Li2CdSiTe4 in I-42m | DFT (LDA) (remark: doubtful) | hole mass (harmonic mean over directions) 0.359 m_e
Al₂GaIn₂Sb₅ in I4̄m2 | DFT (r2SCAN) | hole mass (harmonic mean over directions) 0.108 m_e | shear modulus (Hill average) 27.69 GPa | Young's modulus (Hill average) 70.14 GPa | elastic constant C11 92.75 GPa | elastic constant C12 20.57 GPa